First-principles data

baddeleyite-type HfO<sub>2</sub>, C substitutional on O next to a Ta substitutional on Hf / HSE06 (remark: C_O–Ta_Hf(+7) may not be converged; shallow levels aren't counted) / highest stable charge 7 e